Computed values

B2GP-PLYP-D3(BJ)//ωB97X-D3(BJ) gives the gas-phase dissociative ionization e⁻ + Sb(OEt) → Sb + OEt⁺ (rearranged) + 2 e⁻ (remark: not checked against measurements) a thermochemical onset at 0 K of 8.80 eV.

r2SCAN meta-GGA predicts that an O atom (bonded to 3 In and 1 Zn; to 2 In and 1 Zn without the defect; 3.26 Å from the defect) at an O vacancy (charge +2; the missing O was bonded to 4 In; nearest metals In at 1.8 Å, In at 2.3 Å, In at 2.7 Å, In at 2.7 Å and In at 3.4 Å) in amorphous In-Zn oxide (In:Zn = 1:1) (remark: not checked against measurements; a learned potential made the glass; the structure isn't a minimum in HSE06; includes a lasting rearrangement of the glass; without the cell's charged background, about 0.2 eV higher per unit of positive charge; with the core hole its sign may differ) has an initial-state O 1s core-level binding energy shift relative to the O average in the defect-free film of 0.28 eV and an O 1s BE shift (initial state only, same atom, defective minus pristine) of -0.02 eV.

HSE06 on r2SCAN geometries gives an In atom (bonded to 6 O at 2.14 to 2.27 Å) in amorphous In-Ga-Zn oxide (In:Ga:Zn = 5:1:3) (defect-free, quenched sample 4) (remark: such values missed their lab check, which had only other elements; a learned potential made the glass) a ¹¹⁵In NMR quadrupolar coupling parameter C_Q of 67 MHz.

r2SCAN meta-GGA predicts that an O atom (neighbours Ga at 1.85 Å (which has 4 O), Ga at 1.87 Å (3 O), In at 2.19 Å (5 O); 2.65 Å from the defect) at an O vacancy (charge +1; the missing O was bonded to 3 In and 1 Ga; nearest metals Ga at 1.8 Å, In at 2.4 Å, In at 2.5 Å, In at 2.6 Å and Zn at 3.0 Å) in amorphous In-Ga-Zn oxide (In:Ga:Zn = 1:3:2) (remark: not checked against measurements; a learned potential made the glass; this form is never the stable one in HSE06) has a Fermi contact coupling A_iso of ¹⁷O of -62.9 MHz, a principal ¹⁷O HFCC (smallest in magnitude) of -54.2 MHz, a principal ¹⁷O HFCC (middle in magnitude) of -54.2 MHz and a largest-magnitude ¹⁷O A-tensor principal component of -80.3 MHz.

rev-vdW-DF2//r2SCAN+rVV10 gives the reaction H(g) → H(surface) on RuAl(110) + 4.0 H/nm² (adsorbed on the bare surface) (1.00 nm^2 surface supercell) (remark: r2SCAN+rVV10 missed its lab check; r2SCAN+rVV10's magnetism here may be an artefact) a mean reaction energy between zero coverage and this coverage of -3.11 eV.

r2SCAN on HSE06 geometries predicts that interstitial Fe in monoclinic HfO2 [P21/c] (charge +2, spin 2, about Ci symmetry, nucleus: O with 4 Hf at 2.17 to 2.24 Å, 3.09 Å from the atom with the most spin, mean of 2 alike) has a ¹⁷O quadrupolar coupling constant C_Q of -0.67 MHz and a spin density integrated over the atom's Voronoi cell of 0.002 electrons.

B2GP-PLYP-D3(BJ)//ωB97X-D3(BJ) predicts that the YCl(SH)⁺ + Cl + 2e⁻ channel in electron ionization of gaseous YCl2(SH) (remark: not checked against measurements) has a thermochemical onset at 0 K of 11.68 eV.

HSE06 on r2SCAN+rVV10 geometries gives Er-substituted polar orthorhombic ZrO2 with Er on 6.25% of cation sites and 1.56% of the O sites vacant to compensate it (zero stress, single Zr30Er2O63 SQS, lowest-energy unconstrained switching path found, 32 f.u. reversed) (remark: not checked against measurements) a ferroelectric switching barrier of 27.5 meV per formula unit.